Computed values

A neutral ruthenium antisite on the yttrium site (Ru(Y)) in YRu2Si2 (I4/mmm, tetragonal) (25-atom cell, from the pure elements) was studied in PET-OMat-S (machine-learned potential), where its formation energy equals 4.49 eV.
Within DFT (LDA), the neutral selenium self-interstitial (Se(i)) in TaWS2Se2 (P-6m2, hexagonal) (24-atom cell, from the pure elements) (remark: doubtful: it includes the strain energy of another functional's geometry) is found to have a formation energy of 2.06 eV.
A neutral tin antisite on the lead site (Sn(Pb)) in a sheet of SnPbSSe (36-atom cell, from the pure elements) was studied in DFT-r2SCAN (remark: doubtful: it includes the strain energy of another functional's geometry), where its formation energy equals 0.28 eV.
Within DFT-PBEsol, a neutral hydrogen interstitial defect (H(i)) in Ge7Si (Amm2, orthorhombic) (32-atom cell, Ge-rich) is found to have a formation energy of 1.36 eV.
A neutral titanium antisite on the zirconium site (Ti(Zr)) in ZrTiSi2 (Pmc21, orthorhombic) (32-atom cell, from the pure elements) was studied in DFT-r2SCAN, where its formation energy equals 0.36 eV.
A neutral silicon vacancy (V(Si)) (site 1 of 2) in Sn2Si3Ge5 (Cm, monoclinic) (30-atom cell, from the pure elements) was studied in DFT-PBEsol (remark: doubtful), where its formation energy equals 2.00 eV.
Within rev-vdW-DF2, a neutral silicon vacancy (V(Si)) (site 1 of 2) in PtPdSi2 (P21/m, monoclinic) (32-atom cell, from the pure elements) is found to have a formation energy of 1.04 eV.
Within DFT-PBEsol, a neutral aluminum vacancy (V(Al)) (next to 8 Al and 4 Ti) in Ti2TaAl5 (P4/mmm, tetragonal) (32-atom cell, from the pure elements) is found to have a formation energy of 2.13 eV.
Within DFT-PBEsol, a neutral arsenic antisite on the phosphorus site (As(P)) (site 2 of 5) in Ta2Nb4AsP5 (Cm, monoclinic) (36-atom cell, from the pure elements) is found to have a formation energy of 0.85 eV.
Within PET-OMat-S (machine-learned potential), a neutral arsenic antisite on the rhodium site (As(Rh)) in α-Rh2As (24-atom cell, As-rich) is found to have a formation energy of 1.66 eV.
A neutral Mo interstitial in W2MoReS8 (Pmm2) (24-atom cell, from the pure elements) was studied in PET-OMat-S (machine-learned potential) (remark: doubtful: it includes the strain energy of another functional's geometry), where its formation energy equals 2.24 eV.
Within r²SCAN+rVV10, a neutral silicon vacancy (V(Si)) (site 1 of 9) in GeSi9 (R3m, rhombohedral) (30-atom cell, Ge-rich) (remark: doubtful: it includes the strain energy of another functional's geometry) is found to have a formation energy of 4.20 eV.
Within SevenNet-0 (machine-learned potential), a neutral N vacancy (next to 6 Y) in Y2ScAlN4 (R3m) (32-atom cell, from the pure elements) is found to have a formation energy of 4.17 eV.
Within DFT (LDA), a neutral Zn vacancy (site 1 of 3) in MgZnO2 (P3m1) (36-atom cell, from the pure elements) (remark: doubtful: it includes the strain energy of another functional's geometry) is found to have a formation energy of 5.98 eV.
A neutral Sb-on-P antisite in In3P2Sb (I-4m2) (30-atom cell, from the pure elements) was studied in PBE+D3 (remark: doubtful: it includes the strain energy of another functional's geometry), where its formation energy equals 0.49 eV.
Within rVV10, a neutral selenium vacancy (V(Se)) (site 3 of 7) in W4SSe7 (Pm, monoclinic) (24-atom cell, from the pure elements) is found to have a formation energy of 2.81 eV.